DFT results

Task: estimate the LDA result for tetragonal Pt5CdAs (P4/mmm).
Answer: density of states within about 0.2 eV of the Fermi energy 0.451 states/eV per atom